Formula & Space group & Functional & Bulk modulus K [GPa] \\
\hline
HfZrMoRh & #99 & PBEsol & 180 \\